First-principles data

We ran r²SCAN on La2IrPtZn4 [Amm2, No. 38] and found that its plasma frequency is 3.87 eV, its rms Fermi velocity is 5.06 ×10⁵ m/s, its resistivity times mean free path is 17.6 ×10⁻¹⁶ Ω m², its lowest plasma frequency is 3.08 eV, its highest plasma frequency is 4.76 eV and its resistivity times mean free path along best axis is 11.8 ×10⁻¹⁶ Ω m².
When C28H32ClCuN8S4 [I-4, No. 82] is calculated with r2SCAN+rVV10, the distance to the next valence band is 0.07 eV.